Calculated properties

rock-salt NTi (Fm-3m, No. 225), (001)-oriented surface, 4.2-Å-thick slab | DFT (PBEsol) (remark: doubtful: it includes the strain energy of another functional's geometry) | specific surface energy: 1.65 J/m^2
cubic AlAs, (110)-oriented surface, 12.2-Å-thick slab | PBE+D3(BJ) | specific surface energy: 0.96 J/m^2
MgZnO2 (P3m1), (11-20) surface, 8.2 Å film | PBE+D3(BJ) (remark: doubtful: it includes the strain energy of another functional's geometry) | specific surface energy: 1.39 J/m^2
TiRuNiAl (P4mm), (110) surface, 6.5 Å film | DFT (PBE) | specific surface energy: 1.88 J/m^2
SrZn2Sb2 (P-3m1), (11-20) surface, 9.0 Å film | AM05 (remark: doubtful: it includes the strain energy of another functional's geometry) | specific surface energy: 0.49 J/m^2
CoMnSb4 (P2/m, No. 10), (110)-oriented surface, 8.6-Å-thick slab | MACE-MPA-0 (machine-learned potential) | specific surface energy: 0.70 J/m^2
InPb4Te5 (I4/mmm, No. 139), (100)-oriented surface, 4.5-Å-thick slab | AM05 (remark: doubtful: it includes the strain energy of another functional's geometry) | specific surface energy: 0.21 J/m^2
MgO2Sr (Pnma, No. 62), (001)-oriented surface, 5.7-Å-thick slab | DFT (r2SCAN) (remark: doubtful: it includes the strain energy of another functional's geometry) | specific surface energy: 1.09 J/m^2
AgAl2Cu (P4mm, No. 99), (110)-oriented surface, 5.9-Å-thick slab | PET-OMat-S (machine-learned potential) | specific surface energy: 0.99 J/m^2
HgSe3Te2Zn4 (R3m, No. 160), (11-20)-oriented surface, 6.2-Å-thick slab | DFT (PBEsol) | specific surface energy: 0.28 J/m^2
Al3As3In3P2Sb (P31m, No. 157), (10-10)-oriented surface, 12.4-Å-thick slab | DFT (r2SCAN) | specific surface energy: 0.61 J/m^2
NaSSbSe (R3m, No. 160), (11-20)-oriented surface, 4.1-Å-thick slab | DFT (PBE) | specific surface energy: 0.12 J/m^2
chalcopyrite AgGaSe2, (110)-oriented surface, 4.3-Å-thick slab | PET-MAD-S 1.6+D3(BJ) (machine-learned potential) | specific surface energy: 0.44 J/m^2
AlInO3 (R3c, No. 161), (11-20)-oriented surface, 7.8-Å-thick slab | DFT (PBE) | specific surface energy: 1.16 J/m^2
Ga4InSb5 (R3m, No. 160), (11-20)-oriented surface, 6.6-Å-thick slab | PET-OMAD-S+D3(BJ) (machine-learned potential) | specific surface energy: 0.74 J/m^2
NbW2 (I4/mmm, No. 139), (001)-oriented surface, 9.7-Å-thick slab | DFT (PBEsol) (remark: doubtful: it includes the strain energy of another functional's geometry) | specific surface energy: 4.63 J/m^2